Ca-Pd-Ag compound Ca4PdAg [P4/mcc], substitutional Zn on the Pd site (ZnPd), 1 of 4 replaced
functional: DFT-PBEsol
average DOS within approximately ±0.4 eV of the Fermi level: 0.730 states/eV per atom

calcium silver phosphide (CaAg4P2) [P42/mnm], (001) slab, 6.1-Å-thick slab
functional: DFT-HSE06
workfunction: 4.7 eV

Ba-Mg-Ag-Ga compound BaMg2AgGa [I4mm], substitutional Sr on the Ba site (SrBa), 1 of 5 replaced
functional: DFT-r2SCAN
lattice constant a: 4.734 Å
c lattice constant: 11.57 Å
doped-site bond distance d_avg, averaged over the 16 nearest neighbours: 3.654 Å
ΔV_atom/V_atom: -1.225 %

Rh-Cu-Al compound RhCu2Al4 [Cmmm]
functional: DFT-PBEsol
lattice constant a: 6.077 Å
cell length b: 8.063 Å
c lattice constant: 4.049 Å

gallium sulfide (GaS2) [P-1], substitutional Cd on the Ga site (CdGa), 1 of 12 replaced
functional: DFT (LDA)
net magnetic moment of the simulation cell (spin only): 0.998 Bohr magnetons
largest local magnetic moment (spin contribution): 0.295 Bohr magnetons

CuC2NH2Br [P-1], atomically thin sheet, 1L
functional: revTPSS
calculated lowest direct band-gap energy E_dir: 1.053 eV

Ti3MoSi4 [Cmc21], (110) surface, 11.7 Å film
functional: BLYP
remark: doubtful: it includes the strain energy of another functional's geometry
E_surf: 1.4 J/m^2

Cs2CaCd2Te4 [P-1], Sr substituting for Cs, 1 in 8
functional: DFT-r2SCAN
remark: doubtful
ΔE_sub: 0.7 eV

L12 TaRh3, substitutional Pb on the Ta site (PbTa), 1 of 8 replaced
functional: DFT-PBEsol
average DOS within approximately ±0.4 eV of the Fermi level: 0.658 states/eV per atom

strontium silver zinc silicide (SrAgZnSi2) [I-4m2], (100) slab, 4.3-Å-thick slab
functional: r2SCAN+D3(BJ)
remark: doubtful
average DOS within approximately ±0.2 eV of the Fermi level: 0.300 states/eV per atom

In2Ga5P4As3 [Cm], neutral P monovacancy (VP) (site 3 of 4), 28-site supercell, all Δμ = 0 relative to the elemental phases
functional: PET-OMAD-S+D3(BJ) (machine-learned potential)
formation energy: 3.1 eV

Ga7AlN5As3 [Cm], neutral antisite Ga on the As sublattice (GaAs) (site 1 of 3), periodic cell with 32 atoms
functional: DFT-PBEsol
remark: doubtful: it relaxed to a cell whose proportions differ from the given one's by over 8%
average DOS within approximately ±0.4 eV of the Fermi level: 0.108 states/eV per atom

wolframite-type scandium tantalate
functional: DFT-r2SCAN
calculated electronic band gap: 4.6 eV

Al₄Zr₂C₅ [#166], bismuth dopant on an aluminum site (site 1 of 2), 1 in 12
functional: DFT-PBEsol
lattice constant a: 3.352 Å
c lattice constant: 41.50 Å
doped-site bond distance d_avg, averaged over the 4 nearest neighbours: 2.201 Å
ΔV_atom/V_atom: 2.913 %

Y-Ru-Zn compound Y3Ru2Zn [P4/mmm], (110) slab, 4.8-Å-thick slab
functional: PET-OMat-S (machine-learned potential)
E_surf: 1.1 J/m^2

cerium iridium germanide (CeIr2Ge2) [P4/nmm], (100) slab, 8.4-Å-thick slab
functional: DFT-r2SCAN
remark: doubtful
workfunction: 4.3 eV

magnesium zirconium oxide (MgZr3O) [Pm-3m], substitutional N on the O site (NO), 1 of 8 replaced
functional: DFT-HSE06
remark: doubtful: it includes the strain energy of another functional's geometry
ΔE_sub: 1.2 eV

Mn-Fe-Ni compound Mn2Fe3Ni2 [C2/m], (100) slab, 9.9-Å-thick slab
functional: DFT-r2SCAN
remark: not the ground state
net magnetic moment μ: 2.3 μ_B/atom

Y-Co-Cu compound YCo3Cu2 [P6/mmm], neutral interstitial B (B_i), 36-site supercell, all Δμ = 0 relative to the elemental phases
functional: DFT-HSE06
remark: doubtful: it includes the strain energy of another functional's geometry
formation energy: 1.5 eV

Pt-Ni compound PtNi3 [R-3m], (10-10) slab, 4.5-Å-thick slab
functional: HISS
calculated electronic band gap: 0.0 eV

SnPb5S3Se3 [Cm]
functional: PET-OMat-S (machine-learned potential)
mean atomic volume: 28 Å^3/atom

potassium thallium selenide (KTlSe2) [I4/mcm], (100) slab, 12.0-Å-thick slab
functional: DFT-r2SCAN
conduction band minimum below the vacuum level: 4.3 eV

orthorhombic BeSiN2 [Pna21], Na substituting for Si, 1 in 8
functional: r2SCAN+D3(BJ)
net magnetic moment of the simulation cell (spin only): 3 Bohr magnetons
largest local magnetic moment (spin contribution): 0.522 Bohr magnetons

cesium rubidium sodium arsenide (CsRb3Na2As2) [P3m1]
functional: HSEsol
remark: doubtful
hole eff. mass (directional harmonic avg.): 0.921 m₀